formula & symmetry & theory & result & measured \\
\hline
Mg3ZnSe4 & P-43m & r²SCAN+rVV10 & density 3.75 g/cm^3; E$_{hull}$ (compound itself excluded from the hull) 31 meV/atom; crystal binding energy relative to isolated atoms 3.52 eV per atom & - \\
C1 N2 Sc6 & C2/m, monoclinic & r2SCAN meta-GGA & density 3.47 g/cm^3; E$_{hull}$ (compound itself excluded from the hull) 22 meV/atom; crystal binding energy relative to isolated atoms 5.75 eV per atom; DOS at the Fermi level 0.54 per eV per atom & - \\
NaCl-type PrP & - & r²SCAN+rVV10 & density 5.44 g/cm^3; DOS at the Fermi level 0.084 per eV per atom & density 5.636 g/cm³ (X-ray) \\
O5 Ti2 V1 & Cmcm, orthorhombic & r²SCAN+U & density 4.06 g/cm^3; E$_{hull}$ (compound itself excluded from the hull) 32 meV/atom; DOS at the Fermi level 0.21 per eV per atom & - \\
Rh1 Si3 U2 & P6/mmm, hexagonal & r2SCAN meta-GGA & density 9.47 g/cm^3; E$_{hull}$ (compound itself excluded from the hull) -17 meV/atom; crystal binding energy relative to isolated atoms 5.75 eV per atom; DOS at the Fermi level 0.91 per eV per atom & - \\
CaPdF4 & I4/mcm & r2SCAN meta-GGA & density 4.65 g/cm^3; crystal binding energy relative to isolated atoms 4.36 eV per atom & density 4.59 g/cm³ (KBrF4 type, pycnometry) \\
Ni2 Os1 & Immm, orthorhombic & r2SCAN meta-GGA & density 14.52 g/cm^3; E$_{hull}$ (compound itself excluded from the hull) 171 meV/atom; crystal binding energy relative to isolated atoms 5.64 eV per atom; DOS at the Fermi level 1.02 per eV per atom & - \\
Li3BiBr6 & C2 & r²SCAN+rVV10 & density 4.50 g/cm^3; E$_{hull}$ (compound itself excluded from the hull) 5 meV/atom; crystal binding energy relative to isolated atoms 2.99 eV per atom & - \\
Cs1 Nb6 S8 & P$\bar{3}$, trigonal & r2SCAN meta-GGA & density 5.55 g/cm^3; E$_{hull}$ (compound itself excluded from the hull) -58 meV/atom; crystal binding energy relative to isolated atoms 5.55 eV per atom; DOS at the Fermi level 0.14 per eV per atom & - \\
Al1 Ti5 Zn2 & I4/mmm, tetragonal & r2SCAN meta-GGA & density 5.13 g/cm^3; E$_{hull}$ (compound itself excluded from the hull) 13 meV/atom; crystal binding energy relative to isolated atoms 4.00 eV per atom; DOS at the Fermi level 0.63 per eV per atom & - \\
Al16 Co1 Hf15 Ti16 & P$\bar{3}$m1, trigonal & r2SCAN meta-GGA & density 7.60 g/cm^3; crystal binding energy relative to isolated atoms 5.18 eV per atom; DOS at the Fermi level 0.84 per eV per atom & - \\
cubic SrSnO$_{3}$ & - & r²SCAN+rVV10 & density 6.35 g/cm^3; E$_{hull}$ (compound itself excluded from the hull) 37 meV/atom; crystal binding energy relative to isolated atoms 5.29 eV per atom & SrSnO3 (orthorhombic, Pnma): density 6.56 g/cm³ (powder, X-ray density) \\